Q³ α-cristobalite SiO2(101) surface (4.9 SiOH nm⁻²), band of the O-H stretch of OH bonded to Hf (the 2nd highest in wavenumber of 3 such; one mode per cell) at the reacting site before the step Hf-O-H* + SiCl4 → Hf-O-SiCl3* + HCl (earlier: HfCl4 binds at O-H and loses Cl as HCl, then H2O replaces the grafted group's Cl with OH, releasing HCl (three times)), in-plane cell area of 1.6 nm² by r2SCAN+rVV10 → average length of the bonds undergoing the stretching vibration 0.959 Å, Cartesian harmonic force constant k coupling the two atoms along their bond 51.2 eV/Å²
clean RuAl(110) surface, C atom (bonded to 3 C, and to Ru of the surface) of intact adsorbed Ru(EtCp)2, at a coverage of 1.00/nm² by r2SCAN ΔSCF on r2SCAN+rVV10 geometries (remark: not checked against measurements; partly dissociated, with a bond stretched by over 18%; at best metastable, as a reacted form is lower) → core-level C 1s binding-energy shift (relative to C bonded to 3 C and Ru in gaseous Ru(EtCp)2, after adding the adsorbate-free surface's work function) -0.87 eV, initial-state part of the C 1s shift (relative to C bonded to 3 C and Ru in gaseous Ru(EtCp)2, after adding the adsorbate-free surface's work function) 1.64 eV, final-state (screening) part of the C 1s shift (relative to C bonded to 3 C and Ru in gaseous Ru(EtCp)2, after adding the adsorbate-free surface's work function) -2.51 eV
gaseous SiCl(OH)3, name: chlorotrihydroxysilane by ωB97X-D3(BJ) → d(Si–Cl) 2.058 Å, silicon–oxygen distance (centre to ligand) 1.624 Å, angle between the Si–Cl and Si–O bonds 109 °, O–Si–O angle 110 °
alpha-Al2O3 (space group R-3c), Os on Al's site, net spin 2 μB at charge +3 and 3 μB at charge +2 by HSE06 (remark: such energies were too low in their lab check) → vertical PL energy, conduction band electron captured by the defect at q = +3 6.88 eV, E_opt (vertical), hole photoionization to the valence band from charge +3 1.24 eV
octafluorocyclobutane adsorbed on Si0.5Ge0.5(100)-(2×1), with one Cl on each dimer atom, 0.82 intact molecules per nm² by r2SCAN+rVV10 (remark: one random arrangement of the alloy) → closest nonbonded contact between adsorbate F and surface Cl 3.17 Å
GeAsSe (space group Pnna), S on Se's site, with the pure elements as reservoirs by rev-vdW-DF2 with HSE06 band edges (remark: not checked against measurements) → midgap formation energy -0.16 eV, stable charge state q at midgap EF 0.00 e
bare Si(100), with buckled dimers (p(2×2)), C atom (bonded to 3 H and Ga; one of 3 alike) of intact adsorbed GaMe3, coverage 0.85 per nm² by r2SCAN+rVV10 (remark: at best metastable, as a reacted form is lower) → smallest bond length d(C–H) 1.09 Å, length of the longest carbon–hydrogen bond 1.10 Å, bond length d(C-Ga) 1.99 Å, Δz above the uppermost heavy atom of the adsorbate-free surface 2.0 Å
isolated Pd⁰–Hg⁰ atom pair, lowest electronic state found, head-on collision, vs. center-of-mass energy by scalar-relativistic r2SCAN (remark: not checked against measurements) → distance of closest approach at 1000 eV 0.750 Å, distance of closest approach at 3000 eV 0.551 Å
Ge-Ge bond cleavage by F⁻ in the germanium cluster model GeH2(GeH3)-GeH3 in water, 3 additional explicit water molecules, 1 M etchant, direct pathway without adduct formation by ωB97M-V/SMD//B3LYP-D4 (remark: this method missed its lab check; ωB97M-V's barriers for Ge and SiGe are far above those from measured etch rates) → gas-phase electronic term ΔE‡_gas of the Gibbs energy of activation at 25 °C 35.5 kJ mol⁻¹, continuum solvation term of the activation Gibbs energy ΔG‡ at 25 °C 79.3 kJ mol⁻¹, zero-point energy contribution to the Gibbs free energy of activation at 25 °C -8.6 kJ mol⁻¹, thermal enthalpy contribution to ΔG‡ at 25 °C 0.1 kJ mol⁻¹, entropy correction (-TΔS) to the Gibbs activation energy at 25 °C 53.0 kJ mol⁻¹
amorphous In-Ga-Zn oxide (In:Ga:Zn = 2:1:3), H atom (neighbours Ga at 1.68 Å (which has 4 O), Zn at 1.99 Å (4 O); nearest O at 2.43 and 2.49 Å) at interstitial H (charge -1; as H on metal; nearest metals Ga at 1.7 Å, Zn at 2.0 Å, Zn at 2.4 Å, Zn at 2.8 Å and Zn at 3.2 Å) by r²SCAN (remark: such values missed their lab check, which had only other elements; a learned potential made the glass; usually not the lowest form at this charge) → nuclear quadrupole coupling constant C_Q of ²H 0.043 MHz, electric field gradient asymmetry parameter 0.25
4H-SiC (space group P6_3mc, hexagonal), silicon self-interstitial (Si_i), 4H polytype, charge -2, C1 symmetry, local vibrational mode: the 3rd highest of 4 found about its light atoms, in a phonon gap by r²SCAN (remark: further local modes may be missing) → mode KE fraction on one C (1.82 Å from defect Si) 0.26, mode KE fraction on one C (1.89 Å from defect Si) 0.12, mode kinetic energy fraction on the defect Si 0.11, modal KE fraction (nearby C, higher value of 2) 0.11, fraction of the mode's kinetic energy on one Si atom 2.03 Å from the defect Si atom 0.07, fraction of the mode's kinetic energy on one Si atom 2.36 Å from the defect Si atom 0.04
free-standing (101) slab of tetragonal (P42/nmc) ZrO2 with 5 cation layers, reference cell for hkl: 3.6 × 3.6 × 5.2 Å, adsorbate loading per face: 1 HF per 45 Å² by r2SCAN+rVV10 (remark: not checked against measurements) → effective coordination number (ECN) in cation layer 1 from the surface, top and bottom averaged 5.9, effective coordination number (ECN) in cation layer 2 from the surface, top and bottom averaged 6.7, effective coordination number (ECN) in cation layer 3 from the surface, top and bottom averaged 6.7
free-standing GaS monolayer with Se at the S site by r2SCAN+rVV10 with spin–orbit coupling (remark: such values missed their lab check) → charge-state transition level (0/2−) referenced to the VBM 3.56 eV, charge-state transition level (0/2−) under the CBM -0.76 eV, (0/-2) charge transition level relative to the vacuum level -2.93 eV
clean Co(0001) surface, surface Co atom (bonded to H and 9 Co, and to S of the adsorbate; 0.2 Å above the adsorbate-free surface's top heavy atom; one of 2 alike) beside reacted H2S (split into S (on Co) and 2 × H (on Co)), at a coverage of 1.19/nm² by r2SCAN ΔSCF on r2SCAN+rVV10 geometries (remark: its calibration, in a metal, may not carry over; other products may be lower; about the mean of a spin-split line) → Co 2p3/2 core-level binding energy relative to EF (calibrated against one experimental peak) 778.36 eV
Cu(100) with 3.9 Cl per nm² on its terrace, etch step *CuCl + *Cl → CuCl2(g) (the Cu is an adatom, and takes Cl from the terrace), 1.01 nm² cell by r2SCAN+rVV10 (remark: not checked against measurements; the open-shell product is less sure) → E_rxn to the isolated products 3.72 eV, energy to desorb the gaseous product 3.80 eV
a rearranged form of bare β-Ga2O3(010), after adsorbing 2.9 HF per nm², 1.37 nm² cell by r2SCAN+rVV10 (remark: a rebuilt layer, which a real surface needn't reach) → valence-band maximum (VBM) of the upper half-slab on the absolute vacuum scale -7.11 eV, E_LUMO − E_vac for the upper half of the slab -4.11 eV
a-Ga-Zn-O (cation ratio Ga:Zn = 2:1), Ga atom (bonded to 4 O; to 5 O without the defect; 3.11 Å from the defect) at an O vacancy holding one H (charge -1; as H on metal; the missing O was bonded to 3 Ga; nearest metals Ga at 1.8 Å, Ga at 2.4 Å, Ga at 2.5 Å, Ga at 2.6 Å and Zn at 3.0 Å) by HSE06 on r2SCAN geometries (remark: such values missed their lab check; a learned potential made the glass; metals trap two of the electrons, and in HSE06 such forms are almost never as stable as charge +1) → ⁷¹Ga quadrupolar coupling constant C_Q 15.6 MHz
6-cation-layer brookite TiO2(001) slab in vacuum, Miller indices referred to a 9.2 × 5.4 × 5.1 Å cell, under -2% biaxial strain, clean surfaces by PBEsol on r2SCAN+rVV10 geometries (remark: not checked against measurements; these methods wrongly put other TiO2 phases below rutile) → energy relative to the bulk rutile (P42/mnm) phase without strain 247.3 meV per cation, energy of the equally strained crystal that it was cut from relative to the bulk rutile (P42/mnm) phase without strain -17.7 meV per cation
reaction Ru(Me-amd)2* + H* → Ru(Me-amd)* + HMe-amd* on Ru(10-15), HMe-amd: N,N'-dimethylacetamidine, Me-amd: N,N'-dimethylacetamidinate by harmonic transition-state theory on r2SCAN+rVV10//rev-vdW-DF2 (remark: the same calculation in rev-vdW-DF2 missed its lab check on barriers; the barrier may be far too high, as the path may not begin at the reactant's lowest pose) → log10 k_fwd (s⁻¹ per site, unit coverages) at 200 °C -2.8, log10 k_fwd (s⁻¹ per site, unit coverages) at 300 °C 0.1, log10 k_fwd (s⁻¹ per site, unit coverages) at 400 °C 2.1
gas-phase ion-pair formation e⁻ + GaMe(NHMe) → Ga(NHMe)⁺ + CH3⁻ + e⁻ by CCSD(T)//ωB97X-D3(BJ) (remark: not checked against measurements) → thermochemical reaction threshold ΔE(0 K) 9.01 eV
clean W(110) surface, reaction AlMe3 → AlMe2* + Me* (AlMe3 = trimethylaluminium) at a full inhibitor layer of bis(dimethylamino)dimethylsilane (bound by SiMe2(NMe2)2 → SiC4H12N* + C2H6N*; 1.3 per nm²), surface cell area 1.48 nm², p = 10 Pa by transition-state theory on optB88-vdW//r2SCAN+rVV10 (remark: not checked against measurements; from a constrained structure, not a true saddle; the top may be a constrained point on the way into the layer; with estimated vibrations) → log10 of the rate constant from the adsorbed state in s⁻¹ at 250 °C 7.0
amorphous InGaZnO4 of low density (4.75 g/cm³), In atom (bonded to 4 O; 2.54 Å from the defect) at interstitial H (charge +1; as a hydroxyl; nearest metals In at 2.5 Å, In at 2.5 Å, Zn at 2.6 Å, In at 2.7 Å and In at 2.7 Å) by HSE06 on r2SCAN geometries (remark: such values missed their lab check, which had only other elements; a learned potential made the glass) → quadrupole coupling constant C_Q of ¹¹⁵In -286 MHz
Σ5 (310)[001] symmetric tilt grain boundary in bcc Mo, loaded normal to the GB at 0 K, lateral dimensions fixed, 26-site bicrystal, minimum width 3.2 Å, GB spacing 13 Å, 450 eV cutoff, strain relative to the clean bicrystal length, tension positive by r²SCAN → normal component of stress at 0% extension -0.2 GPa, normal component of stress at 3% extension 11.2 GPa, normal component of stress at 6% extension 20.3 GPa, normal component of stress at 9% extension 27.1 GPa, normal component of stress at 12% extension 32.1 GPa, normal component of stress at 13.5% extension 33.9 GPa
zincblende BP, tantalum-on-boron substitution (TaB), charge state +2, off-center Ta, free-carrier scattering neglected, defect concentration 1×10²⁰ cm⁻³ by r2SCAN + T-matrix and Boltzmann transport (remark: this method missed its lab check on dopants that give free carriers) → average defect scattering rate of 1.5 THz phonons from mass contrast alone 1.4 ns⁻¹, average defect scattering rate of 2 THz phonons from mass contrast alone 6.4 ns⁻¹, average defect scattering rate of 3 THz phonons from mass contrast alone 140 ns⁻¹, average defect scattering rate of 4 THz phonons from mass contrast alone 690 ns⁻¹, average defect scattering rate of 6 THz phonons from mass contrast alone 79 ns⁻¹, average defect scattering rate of 8 THz phonons from mass contrast alone 70 ns⁻¹